Relaxed structures from a DFT study of an N vacancy near the interface of Si3N4 on the polar faces of GaN

They can include metastable forms and reference structures, such as a clean host or a free molecule. Learned potentials proposed many of the starting structures, and made any amorphous part.

A periodic cell (Ga75H21N145Si50, charge +3), relaxed in r2SCAN:
291
Lattice="11.4786 0 0 -0.4415 11.4701 0 -0.2932 -0.2245 23.9293" pbc="T T T"
H 7.27 10.268 0.016
N 10.183 1.231 0.422
N 0.055 6.626 0.532
N 9.207 4.395 0.672
N 1.733 0.399 0.81
N 7.018 1.95 0.772
N 6.153 4.976 0.763
N 3.091 5.785 0.819
N 2.2 8.841 0.813
N 10.562 9.617 0.771
N 4.317 11.094 0.786
N 3.855 2.706 0.854
N 8.322 7.348 0.922
N 5.288 8.083 0.881
N 7.433 10.393 1.003
Ga 8.755 2.499 1.252
Ga 11.055 4.784 1.31
Ga 9.241 10.933 1.319
Ga 6.551 0.262 1.447
Ga 0.384 1.512 1.369
Ga 5.747 3.164 1.414
Ga 4.801 6.28 1.415
Ga 1.8 7.026 1.361
Ga 10.15 7.816 1.354
Ga 0.868 10.138 1.38
Ga 3.403 0.886 1.478
Ga 2.801 4.137 1.545
Ga 7.881 5.556 1.463
Ga 3.943 9.335 1.494
Ga 7.022 8.604 1.564
N 11.023 4.792 3.248
N 0.386 1.731 3.294
N 8.819 2.491 3.251
N 1.725 7.077 3.332
N 10.133 7.829 3.303
N 0.84 10.114 3.344
N 9.248 10.925 3.286
N 6.558 0.19 3.393
N 3.496 0.938 3.408
N 5.681 3.25 3.362
N 2.605 3.997 3.415
N 7.905 5.538 3.373
N 4.837 6.307 3.374
N 3.933 9.355 3.407
N 7.027 8.602 3.461
Ga 9.25 4.256 3.95
Ga 1.714 0.429 3.999
Ga 10.106 1.225 3.984
Ga 7.039 1.984 3.967
Ga 3.943 2.71 4.048
Ga 0.827 3.498 3.987
Ga 6.132 5.022 4.021
Ga 3.054 5.822 4.012
Ga -0.024 6.574 3.982
Ga 8.377 7.325 4.018
Ga 2.148 8.853 4.02
Ga 10.557 9.629 3.974
Ga 7.478 10.417 4.008
Ga 5.255 8.078 4.06
Ga 4.374 11.143 4.06
N 10.121 1.216 5.937
N 7.032 1.981 5.928
N 0.836 3.498 5.932
N 9.248 4.267 5.902
N -0.042 6.564 5.931
N 10.553 9.637 5.926
N 1.708 0.45 5.955
N 3.926 2.735 5.981
N 6.138 5.025 5.956
N 3.046 5.797 5.953
N 8.366 7.336 5.951
N 5.248 8.087 5.988
N 2.15 8.866 5.962
N 7.477 10.408 5.952
N 4.365 11.152 5.997
Ga 6.584 0.201 6.598
Ga 3.469 0.955 6.624
Ga 0.401 1.724 6.622
Ga 8.791 2.488 6.574
Ga 5.701 3.238 6.596
Ga 2.598 4.014 6.601
Ga 11.004 4.778 6.58
Ga 7.913 5.543 6.551
Ga 4.812 6.293 6.604
Ga 1.727 7.077 6.589
Ga 10.128 7.863 6.586
Ga 7.028 8.617 6.572
Ga 3.915 9.361 6.61
Ga 0.829 10.141 6.619
Ga 9.24 10.902 6.601
N 8.781 2.492 8.527
N 5.686 3.232 8.545
N 11.013 4.784 8.532
N 7.902 5.558 8.49
N 4.807 6.283 8.549
N 1.734 7.082 8.531
N 10.13 7.897 8.537
N 7.016 8.621 8.514
N 3.91 9.351 8.549
N 6.567 0.189 8.558
N 3.464 0.964 8.578
N 0.41 1.724 8.592
N 2.595 4.013 8.558
N 0.837 10.147 8.59
N 9.236 10.906 8.56
Ga 9.225 4.295 9.118
Ga 6.151 5.014 9.147
Ga -0.038 6.594 9.13
Ga 8.355 7.349 9.107
Ga 5.255 8.079 9.133
Ga 10.106 1.224 9.188
Ga 7.016 1.973 9.179
Ga 3.917 2.747 9.21
Ga 0.849 3.51 9.235
Ga 3.031 5.796 9.191
Ga 2.151 8.854 9.213
Ga 7.465 10.391 9.174
Ga 4.338 11.136 9.165
Ga 1.725 0.44 9.281
Ga 10.563 9.673 9.267
N 9.213 4.337 11.045
N 8.359 7.377 11.028
N 10.083 1.243 11.132
N 6.159 4.985 11.106
N -0.046 6.633 11.055
N 5.26 8.043 11.075
N 7.449 10.389 11.145
N 4.293 11.091 11.108
N 7.01 1.956 11.154
N 3.914 2.757 11.18
N 0.844 3.528 11.241
N 3.022 5.798 11.151
N 2.158 8.828 11.176
N 1.74 0.432 11.278
N 10.569 9.74 11.309
Ga 10.971 4.866 11.643
Ga 6.498 0.146 11.693
Ga 8.79 2.562 11.69
Ga 7.89 5.623 11.695
Ga 4.819 6.25 11.69
Ga 10.103 7.898 11.716
Ga 7.013 8.587 11.691
Ga 3.944 9.278 11.732
Ga 3.518 0.961 11.847
Ga 5.694 3.22 11.758
Ga 1.685 7.049 11.8
Ga 9.143 10.998 11.848
Ga 0.363 1.713 11.855
Ga 2.617 4.047 11.899
Ga 0.936 10.103 11.986
H 0.217 1.541 13.397
N 6.114 -0.035 13.529
H 3.881 1.152 13.456
N 8.937 2.954 13.548
N 10.789 5.201 13.582
N 8.081 5.785 13.625
N 5.024 6.095 13.605
N 9.998 7.812 13.623
N 6.983 8.289 13.592
N 1.414 7.108 13.742
N 4.059 8.671 13.742
N 2.975 4.278 13.825
N 9.028 -0.008 13.928
N 5.588 3.135 13.874
H -0.025 4.531 13.995
N 1.558 9.794 13.958
H 6.566 3.363 14.093
Si 9.146 4.572 14.077
Si 8.398 7.429 14.148
H 4.266 9.613 14.114
Si 5.499 7.62 14.194
Si -0.221 6.827 14.264
Si 4.604 4.638 14.373
Si 5.572 1.305 14.52
H 0.446 2.674 14.452
Si 2.39 8.331 14.472
H 9.329 10.964 14.471
Si 6.966 11.159 14.606
Si 8.828 1.707 14.696
N 0.541 3.411 15.16
Si 0.882 10.585 15.247
N 7.237 1.358 15.25
Si 2.146 3.939 15.294
N 1.515 0.796 15.497
N 9.194 4.338 15.749
N 10.66 10.641 15.675
N 4.642 0.469 15.89
N 10.083 1.84 15.908
N 3.324 2.765 15.867
N 5.693 7.643 15.909
N 8.468 7.862 15.857
N 6.58 10.17 15.924
N -0.387 6.793 16.017
N 4.722 4.828 16.105
Si 10.596 3.464 16.179
N 2.809 8.039 16.173
Si -0.12 0.803 16.269
Si 3.007 1.17 16.265
H 9.028 5.132 16.352
N 1.955 5.279 16.414
Si 7.036 8.586 16.443
Si 9.803 7.588 16.898
Si 4.38 7.924 16.907
N 1.278 10.021 16.891
Si 5.271 10.878 16.905
Si 4.539 3.344 16.991
H 6.408 2.048 17.065
Si 3.454 5.401 17.218
Si 0.486 5.761 17.162
Si -0.373 10.199 17.295
N 4.231 9.587 17.51
N 11.072 4.212 17.62
Si 2.497 9.17 17.611
N 5.668 2.331 17.715
H 6.81 6.046 17.838
N 2.571 1.355 17.921
N 10.294 8.919 17.943
N -0.142 0.319 18
N 9.401 6.444 18.101
N 4.065 6.704 18.114
N 6.833 0.118 18.173
N 3.485 3.996 18.2
N 7.075 8.77 18.155
H 1.919 0.66 18.264
N 0.602 6.755 18.596
H 8.744 2.143 18.655
Si 7.927 5.991 18.794
Si 7.362 10.365 18.881
Si 2.66 2.721 18.953
N 9.644 2.209 19.125
Si 10.06 3.888 19.058
Si 5.89 1.264 19.162
N 8.357 4.43 19.342
N 2.104 8.86 19.342
Si 10.362 0.69 19.416
Si 10.569 6.515 19.385
N 8.97 10.682 19.5
Si 10.096 9.31 19.637
Si 6.498 8.136 19.721
Si 4.277 6.283 19.841
Si 1.606 7.275 19.943
N 4.961 -0.078 19.961
N 1.316 3.027 20.017
N 3.832 2.285 20.103
N 10.938 4.979 20.084
N 5.423 4.902 20.164
N 7.503 6.873 20.248
N 2.563 5.865 20.283
N 9.885 7.781 20.326
N 4.893 7.927 20.282
N 6.634 9.762 20.32
N 6.397 2.475 20.359
Si 7.116 4.036 20.435
N 2.12 0.339 20.539
Si 1.133 4.656 20.638
N -0.041 9.892 20.598
Si 1.706 10.076 20.594
Si 3.761 0.737 20.807
Si 4.891 3.368 20.76
Si 4.771 9.734 20.816
N 10.975 0.934 21.142
Si 1.106 1.611 21.11
H -0.409 10.692 21.131
N 0.679 7.375 21.544
Si 8.68 7.379 21.49
H 0.158 8.251 21.516
N 3.124 9.883 21.684
Si 7.247 10.107 21.921
N 8.349 0.295 22.158
N 7.349 4.307 22.169
N 0.764 4.842 22.343
N 8.192 8.757 22.327
N 4.499 3.639 22.415
N 9.538 6.034 22.364
N 5.519 10.157 22.406
H 7.557 0.827 22.542
N 4.05 0.949 22.484
Si 9.792 1.258 22.481
N 10.094 3.036 22.497
N 1.615 2.322 22.634
H 5.476 6.122 22.568
Si -0.172 6.252 22.653
Si 8.949 4.403 22.834
Si 5.779 4.726 22.946
Si 4.043 10.835 22.97
Si 3.41 2.417 23.064
Si 0.305 3.4 23.108
H 1.969 8.621 23.721
H 10.195 9.376 23.68
H 7.969 7.276 23.843
H 5.036 7.914 23.791

A periodic cell (Ga75H21N145Si50, charge +4, net moment 1 μB), relaxed in r2SCAN:
291
Lattice="11.4786 0 0 -0.4415 11.4701 0 -0.2932 -0.2245 23.9293" pbc="T T T"
H 7.275 10.292 0.016
N 10.171 1.237 0.415
N 0.046 6.614 0.541
N 9.187 4.4 0.673
N 6.999 1.959 0.767
N 6.136 4.989 0.759
N 3.081 5.796 0.813
N 2.187 8.857 0.801
N 10.55 9.627 0.752
N 4.303 11.1 0.788
N 3.848 2.718 0.856
N 8.309 7.361 0.915
N 5.278 8.097 0.88
N 1.697 0.471 1
N 7.433 10.407 1.005
Ga 8.727 2.512 1.246
Ga 11.006 4.814 1.332
Ga 10.134 7.819 1.345
Ga 9.239 10.956 1.319
Ga 6.554 0.272 1.447
Ga 0.315 1.731 1.358
Ga 5.75 3.185 1.415
Ga 4.791 6.294 1.411
Ga 1.79 7.027 1.36
Ga 0.834 10.099 1.379
Ga 3.483 0.927 1.507
Ga 7.861 5.571 1.455
Ga 3.936 9.34 1.496
Ga 2.809 4.158 1.556
Ga 7.013 8.619 1.559
N 8.812 2.503 3.25
N 0.382 1.758 3.291
N 11.012 4.809 3.262
N 1.717 7.097 3.332
N 10.129 7.847 3.296
N 0.837 10.146 3.324
N 9.245 10.941 3.285
N 6.549 0.201 3.395
N 3.49 0.951 3.419
N 5.673 3.263 3.365
N 2.6 4.012 3.422
N 7.896 5.552 3.369
N 4.83 6.322 3.373
N 3.926 9.369 3.408
N 7.02 8.616 3.458
Ga 1.703 0.456 4.01
Ga 10.095 1.239 3.983
Ga 7.032 1.996 3.969
Ga 0.823 3.525 4.002
Ga 9.236 4.269 3.954
Ga 6.125 5.038 4.022
Ga 3.049 5.842 4.016
Ga -0.031 6.594 3.986
Ga 8.369 7.338 4.014
Ga 2.147 8.866 4.02
Ga 10.543 9.644 3.97
Ga 7.472 10.428 4.008
Ga 3.94 2.734 4.062
Ga 5.251 8.088 4.062
Ga 4.375 11.148 4.072
N 10.121 1.227 5.934
N 7.027 1.99 5.931
N 0.832 3.509 5.94
N 9.242 4.278 5.904
N -0.046 6.576 5.932
N 8.362 7.347 5.947
N 10.555 9.648 5.919
N 1.706 0.461 5.958
N 3.92 2.743 5.992
N 6.132 5.037 5.957
N 3.04 5.808 5.957
N 5.242 8.098 5.99
N 2.144 8.88 5.961
N 7.474 10.418 5.954
N 4.36 11.162 6.006
Ga 6.583 0.21 6.602
Ga 3.467 0.963 6.638
Ga 0.397 1.735 6.627
Ga 8.789 2.499 6.571
Ga 5.698 3.252 6.596
Ga 2.594 4.027 6.61
Ga 10.998 4.791 6.581
Ga 7.908 5.555 6.551
Ga 4.807 6.304 6.608
Ga 1.722 7.088 6.593
Ga 10.123 7.873 6.586
Ga 7.023 8.624 6.572
Ga 3.911 9.37 6.617
Ga 0.825 10.15 6.625
Ga 9.239 10.911 6.597
N 8.784 2.498 8.523
N 5.682 3.243 8.546
N 11.012 4.79 8.531
N 7.898 5.565 8.489
N 1.732 7.088 8.534
N 10.128 7.902 8.535
N 7.011 8.623 8.514
N 6.568 0.195 8.568
N 3.467 0.964 8.601
N 0.41 1.727 8.597
N 2.593 4.016 8.568
N 4.801 6.289 8.553
N 3.907 9.358 8.56
N 0.838 10.152 8.593
N 9.239 10.908 8.556
Ga 9.224 4.305 9.113
Ga -0.041 6.6 9.134
Ga 8.353 7.354 9.11
Ga 5.253 8.082 9.139
Ga 10.104 1.225 9.183
Ga 7.018 1.99 9.164
Ga 3.919 2.756 9.21
Ga 0.842 3.515 9.237
Ga 6.149 5.025 9.151
Ga 3.027 5.802 9.197
Ga 2.147 8.856 9.223
Ga 7.472 10.388 9.165
Ga 4.345 11.133 9.175
Ga 1.719 0.441 9.286
Ga 10.564 9.672 9.27
N 9.211 4.344 11.038
N 8.356 7.38 11.029
N 10.082 1.237 11.128
N 7.012 1.979 11.137
N 6.155 4.993 11.109
N -0.051 6.632 11.056
N 5.255 8.043 11.081
N 7.458 10.384 11.14
N 3.92 2.756 11.2
N 0.836 3.524 11.244
N 3.015 5.793 11.161
N 2.157 8.826 11.184
N 4.317 11.084 11.154
N 1.743 0.427 11.301
N 10.577 9.734 11.307
Ga 6.543 0.175 11.64
Ga 8.798 2.57 11.668
Ga 10.963 4.87 11.65
Ga 7.89 5.628 11.702
Ga 4.812 6.25 11.699
Ga 10.099 7.894 11.729
Ga 7.01 8.582 11.695
Ga 3.523 0.96 11.791
Ga 5.703 3.237 11.772
Ga 1.675 7.046 11.812
Ga 3.936 9.257 11.755
Ga 9.158 10.984 11.836
Ga 0.356 1.713 11.861
Ga 2.605 4.043 11.886
Ga 0.934 10.088 12.015
H 0.193 1.536 13.399
N 6.217 0.078 13.514
H 4.009 1.196 13.509
N 8.931 2.943 13.528
N 10.769 5.19 13.585
N 8.058 5.778 13.629
N 4.982 6.105 13.613
N 9.991 7.814 13.63
N 6.971 8.298 13.599
N 1.406 7.077 13.748
N 2.971 4.246 13.847
N 4.047 8.676 13.757
N 9.04 -0.045 13.936
N 5.58 3.152 13.89
H -0.048 4.52 14.002
N 1.548 9.778 13.965
H 6.559 3.361 14.122
Si 9.124 4.568 14.078
Si 8.393 7.42 14.152
Si 5.485 7.619 14.207
H 4.212 9.596 14.186
Si -0.238 6.819 14.271
Si 4.615 4.653 14.4
Si 5.418 1.309 14.493
H 0.426 2.662 14.457
Si 2.369 8.306 14.496
H 9.359 10.942 14.476
Si 8.864 1.68 14.644
Si 6.993 11.09 14.634
N 7.214 1.317 15.175
N 0.512 3.396 15.168
Si 2.109 3.931 15.331
Si 0.868 10.569 15.253
N 1.492 0.787 15.484
N 9.158 4.312 15.747
N 10.646 10.624 15.678
N 3.308 2.753 15.849
N 4.608 0.436 15.876
N 10.058 1.818 15.896
N 5.672 7.628 15.917
N 8.451 7.85 15.861
N 6.547 10.143 15.933
N -0.408 6.776 16.02
N 4.706 4.823 16.12
Si 10.563 3.451 16.188
N 2.786 8.02 16.182
Si -0.136 0.785 16.273
Si 2.974 1.155 16.27
H 8.987 5.104 16.354
N 1.931 5.268 16.42
Si 7.019 8.554 16.463
Si 9.786 7.573 16.906
Si 4.356 7.916 16.916
N 1.268 10.019 16.897
Si 5.236 10.852 16.925
Si 4.524 3.34 17
H 6.396 2.046 17.085
Si 3.427 5.395 17.232
Si 0.463 5.75 17.172
Si -0.386 10.183 17.303
N 4.218 9.57 17.532
N 11.05 4.193 17.624
Si 2.482 9.155 17.614
N 5.65 2.327 17.718
H 6.794 6.033 17.844
N 2.551 1.351 17.918
N 10.28 8.905 17.947
N -0.163 0.311 17.997
N 9.384 6.421 18.099
N 4.046 6.692 18.125
N 6.817 0.112 18.167
N 3.456 3.975 18.194
N 7.06 8.753 18.165
H 1.927 0.637 18.274
N 0.585 6.74 18.6
H 8.679 2.143 18.761
Si 7.91 5.983 18.803
Si 7.344 10.35 18.884
Si 2.645 2.705 18.961
N 9.625 2.197 19.126
Si 10.039 3.877 19.066
Si 5.872 1.254 19.174
N 8.338 4.417 19.349
N 2.087 8.842 19.347
Si 10.335 0.671 19.409
Si 10.548 6.5 19.389
N 8.952 10.664 19.501
Si 10.083 9.284 19.648
Si 6.48 8.114 19.734
Si 4.258 6.271 19.853
Si 1.586 7.258 19.949
N 4.948 -0.09 19.969
N 1.309 3.008 20.041
N 3.82 2.266 20.105
N 10.922 4.962 20.094
N 5.4 4.886 20.173
N 2.542 5.842 20.286
N 7.476 6.849 20.258
N 9.88 7.76 20.33
N 4.872 7.914 20.295
N 6.613 9.748 20.324
N 6.385 2.462 20.373
Si 7.091 4.032 20.437
N 2.104 0.321 20.537
Si 1.114 4.645 20.64
N -0.055 9.879 20.601
Si 1.687 10.056 20.591
Si 3.744 0.717 20.809
Si 4.878 3.35 20.761
Si 4.755 9.717 20.817
N 10.951 0.918 21.144
Si 1.083 1.581 21.102
H -0.422 10.685 21.122
Si 8.67 7.37 21.476
H 0.14 8.216 21.523
N 0.689 7.356 21.569
N 3.108 9.878 21.692
Si 7.234 10.086 21.92
N 8.327 0.281 22.16
N 7.325 4.308 22.175
N 8.187 8.746 22.331
N 4.477 3.633 22.417
N 0.752 4.808 22.362
N 9.528 6.025 22.372
N 5.507 10.138 22.417
H 7.527 0.821 22.512
N 4.021 0.935 22.495
Si 9.761 1.248 22.463
N 10.061 3.027 22.498
H 5.44 6.127 22.565
Si -0.181 6.234 22.647
N 1.574 2.249 22.668
Si 8.925 4.409 22.828
Si 5.756 4.734 22.936
Si 4.036 10.823 22.962
Si 3.407 2.412 23.063
Si 0.264 3.36 23.085
H 1.961 8.616 23.708
H 10.159 9.374 23.661
H 7.957 7.3 23.835
H 5.026 7.931 23.789

A periodic cell (Ga75H21N145Si50, charge +1), relaxed in HSE06:
291
Lattice="11.4786 0 0 -0.4415 11.4701 0 -0.2932 -0.2245 23.9293" pbc="T T T"
H 7.256 10.277 0.014
N 10.178 1.234 0.428
N 0.047 6.624 0.528
N 9.203 4.397 0.67
N 1.722 0.401 0.828
N 7.014 1.953 0.796
N 3.845 2.707 0.85
N 6.148 4.979 0.762
N 3.081 5.785 0.84
N 2.191 8.842 0.819
N 10.552 9.619 0.779
N 4.313 11.09 0.779
N 8.318 7.353 0.92
N 5.281 8.083 0.887
N 7.424 10.394 1.001
Ga 8.751 2.502 1.247
Ga 11.046 4.793 1.304
Ga 10.145 7.815 1.349
Ga 9.23 10.937 1.315
Ga 6.542 0.263 1.444
Ga 0.376 1.514 1.37
Ga 5.737 3.168 1.406
Ga 4.793 6.278 1.412
Ga 1.789 7.024 1.357
Ga 0.859 10.142 1.384
Ga 3.399 0.886 1.465
Ga 2.789 4.132 1.54
Ga 7.874 5.558 1.453
Ga 3.934 9.336 1.49
Ga 7.016 8.607 1.561
N 11.014 4.794 3.247
N 0.375 1.733 3.297
N 8.814 2.493 3.254
N 1.714 7.078 3.335
N 10.124 7.829 3.304
N 0.83 10.112 3.35
N 9.239 10.926 3.287
N 6.549 0.188 3.394
N 3.49 0.937 3.404
N 5.67 3.253 3.361
N 2.594 3.994 3.412
N 7.898 5.539 3.369
N 4.83 6.308 3.375
N 3.925 9.355 3.406
N 7.02 8.603 3.46
Ga 9.243 4.258 3.949
Ga 1.707 0.431 3.993
Ga 10.097 1.225 3.986
Ga 7.03 1.985 3.959
Ga 3.934 2.709 4.045
Ga 0.817 3.499 3.986
Ga 6.125 5.022 4.019
Ga 3.045 5.82 4.005
Ga -0.033 6.574 3.984
Ga 8.368 7.324 4.017
Ga 2.139 8.851 4.021
Ga 10.546 9.629 3.976
Ga 7.469 10.417 4.009
Ga 5.247 8.078 4.06
Ga 4.365 11.143 4.06
N 10.11 1.214 5.939
N 7.022 1.979 5.923
N 0.825 3.497 5.93
N 9.238 4.266 5.902
N 3.037 5.796 5.948
N -0.052 6.563 5.931
N 10.542 9.635 5.927
N 1.699 0.448 5.951
N 3.917 2.733 5.977
N 6.13 5.024 5.954
N 8.356 7.334 5.951
N 5.24 8.086 5.987
N 2.142 8.864 5.962
N 7.468 10.406 5.954
N 4.356 11.15 5.996
Ga 6.574 0.2 6.602
Ga 3.46 0.953 6.627
Ga 0.392 1.722 6.623
Ga 8.779 2.487 6.577
Ga 5.691 3.237 6.597
Ga 2.59 4.013 6.603
Ga 10.994 4.777 6.584
Ga 7.903 5.541 6.557
Ga 4.802 6.291 6.606
Ga 1.719 7.075 6.592
Ga 10.118 7.862 6.593
Ga 7.018 8.616 6.58
Ga 3.907 9.36 6.615
Ga 0.819 10.139 6.621
Ga 9.229 10.9 6.609
N 8.769 2.49 8.526
N 5.677 3.23 8.54
N 11.002 4.782 8.53
N 7.891 5.555 8.491
N 4.798 6.28 8.545
N 1.724 7.079 8.529
N 10.12 7.894 8.539
N 7.005 8.62 8.518
N 3.9 9.348 8.549
N 6.557 0.188 8.558
N 3.455 0.958 8.573
N 0.398 1.722 8.586
N 2.586 4.011 8.552
N 0.825 10.14 8.584
N 9.223 10.902 8.565
Ga 9.216 4.293 9.127
Ga -0.047 6.592 9.14
Ga 8.344 7.345 9.119
Ga 5.243 8.074 9.145
Ga 10.094 1.221 9.193
Ga 7.003 1.972 9.189
Ga 3.907 2.743 9.219
Ga 0.842 3.508 9.241
Ga 6.139 5.009 9.16
Ga 3.021 5.793 9.202
Ga 2.141 8.851 9.222
Ga 7.452 10.39 9.191
Ga 4.328 11.133 9.18
Ga 1.714 0.434 9.281
Ga 10.554 9.67 9.282
N 9.205 4.334 11.048
N 8.348 7.371 11.032
N 10.068 1.238 11.131
N 6.147 4.977 11.108
N 3.01 5.797 11.145
N -0.056 6.628 11.057
N 5.25 8.038 11.078
N 4.285 11.084 11.113
N 6.998 1.957 11.154
N 3.901 2.751 11.17
N 0.834 3.524 11.232
N 2.148 8.826 11.176
N 7.432 10.389 11.159
N 1.72 0.42 11.254
N 10.556 9.735 11.312
Ga 6.479 0.153 11.722
Ga 8.779 2.559 11.7
Ga 10.965 4.861 11.655
Ga 7.878 5.616 11.715
Ga 4.803 6.242 11.711
Ga 10.093 7.89 11.733
Ga 7.001 8.579 11.706
Ga 3.934 9.273 11.75
Ga 0.358 1.707 11.844
Ga 5.671 3.211 11.778
Ga 1.677 7.046 11.819
Ga 3.492 0.955 11.861
Ga 2.609 4.047 11.926
Ga 9.131 10.996 11.863
Ga 0.931 10.099 12.005
H 3.729 1.107 13.443
H 0.22 1.518 13.387
N 6.104 0.013 13.556
N 8.947 2.947 13.55
N 10.797 5.194 13.588
N 8.085 5.768 13.629
N 5.015 6.086 13.607
N 9.99 7.811 13.629
N 6.978 8.268 13.596
N 1.394 7.129 13.741
N 4.054 8.669 13.742
N 2.945 4.272 13.805
N 9.022 -0.001 13.94
N 5.572 3.125 13.878
H -0.016 4.532 14.013
N 1.562 9.814 13.959
H 6.54 3.38 14.099
Si 9.156 4.568 14.079
H 4.263 9.603 14.125
Si 8.396 7.408 14.15
Si 5.49 7.597 14.196
Si -0.224 6.832 14.265
Si 4.547 4.639 14.367
H 0.45 2.655 14.471
Si 2.377 8.336 14.482
H 9.318 10.974 14.489
Si 5.608 1.337 14.592
Si 6.958 11.181 14.626
Si 8.838 1.716 14.716
N 0.551 3.397 15.165
N 7.259 1.375 15.294
Si 2.172 3.91 15.277
Si 0.896 10.598 15.254
N 1.522 0.804 15.517
N 9.206 4.324 15.746
N 10.672 10.649 15.676
N 4.654 0.47 15.912
N 10.1 1.837 15.914
N 3.359 2.743 15.86
N 5.685 7.646 15.908
N 8.46 7.852 15.858
N 6.584 10.175 15.931
N -0.398 6.784 16.015
N 4.691 4.831 16.101
Si 10.612 3.461 16.178
N 2.799 8.044 16.174
Si -0.1 0.805 16.28
Si 3.017 1.181 16.292
H 9.038 5.111 16.356
N 1.94 5.255 16.408
Si 7.029 8.586 16.437
Si 9.797 7.581 16.896
Si 4.369 7.929 16.902
N 1.283 10.027 16.895
Si 5.265 10.866 16.918
Si 4.519 3.342 16.996
H 6.396 2.05 17.075
Si 3.432 5.395 17.212
Si 0.485 5.753 17.156
Si -0.369 10.196 17.294
N 4.24 9.578 17.529
N 11.063 4.214 17.622
Si 2.507 9.168 17.598
N 5.673 2.355 17.731
H 6.8 6.053 17.847
N 2.577 1.358 17.942
N 10.293 8.915 17.935
N -0.148 0.312 18.003
N 9.393 6.433 18.093
N 4.05 6.702 18.109
N 6.832 0.122 18.179
N 3.483 4.005 18.219
N 7.075 8.77 18.153
H 2.007 0.625 18.336
N 0.596 6.752 18.59
H 8.747 2.146 18.659
Si 7.922 5.998 18.798
Si 7.358 10.363 18.875
Si 2.659 2.73 18.956
N 9.646 2.213 19.128
Si 10.055 3.896 19.055
Si 5.894 1.278 19.156
N 8.347 4.433 19.346
N 2.1 8.86 19.338
Si 10.36 0.686 19.41
Si 10.56 6.52 19.376
N 8.967 10.678 19.5
Si 10.098 9.302 19.631
Si 6.489 8.13 19.714
Si 4.263 6.285 19.827
Si 1.595 7.277 19.933
N 4.962 -0.057 19.965
N 1.299 3.035 20.013
N 3.793 2.301 20.148
N 10.924 4.985 20.087
N 5.413 4.91 20.194
N 7.485 6.866 20.249
N 2.551 5.87 20.283
N 9.886 7.781 20.319
N 4.884 7.932 20.275
N 6.626 9.76 20.314
N 6.381 2.485 20.372
Si 7.093 4.053 20.432
N 2.116 0.338 20.548
Si 1.119 4.669 20.621
N -0.039 9.898 20.584
Si 1.704 10.076 20.581
Si 3.757 0.739 20.813
Si 4.883 3.369 20.766
Si 4.771 9.746 20.798
N 10.975 0.939 21.144
Si 1.107 1.62 21.097
H -0.401 10.703 21.105
N 0.686 7.378 21.548
Si 8.676 7.384 21.463
H 0.139 8.236 21.492
N 3.13 9.898 21.672
Si 7.249 10.096 21.908
N 8.357 0.284 22.163
N 7.346 4.312 22.172
N 0.758 4.845 22.337
N 8.187 8.75 22.325
N 4.499 3.639 22.429
N 9.531 6.039 22.365
N 5.521 10.157 22.4
H 7.556 0.827 22.501
N 4.043 0.947 22.495
Si 9.795 1.257 22.472
N 10.088 3.035 22.508
N 1.61 2.325 22.631
H 5.47 6.128 22.58
Si -0.181 6.255 22.63
Si 8.947 4.411 22.826
Si 5.776 4.728 22.936
Si 4.044 10.834 22.953
Si 3.406 2.419 23.054
Si 0.299 3.402 23.085
H 1.954 8.623 23.729
H 10.184 9.375 23.689
H 7.974 7.29 23.841
H 5.03 7.915 23.799
